First-principles data

- Cd2LiPt (Fm-3m, cubic): DFT (PBEsol) bulk elastic modulus 101 GPa
- Ni3RuSi4 (R3, rhombohedral): SevenNet-0 (machine-learned potential) bulk elastic modulus 178 GPa